First-principles data

Formula	Space group	Case	Theory	Result
HfZrBiSb	P-3m1	(11-20) surface, 6.2 Å film	DFT-PBEsol	E_surf 1.3 J/m^2
NiAg2Al4	I4mm	-	PBEsol+DMFT	largest paramagnetic-state d-shell local moment at long times 0.000 μ_B; max. instantaneous d moment 0.912 μ_B
RbMnO4	Pnma	(001) surface, 7.6 Å film	r²SCAN+SOC	computed VBM–CBM gap 2.6 eV
Pd2NpGe2	I4/mmm, no. 139	(100) surface, slab thickness = 6.2 Å	DFT-PBEsol	net magnetic moment μ 0.9 μB per atom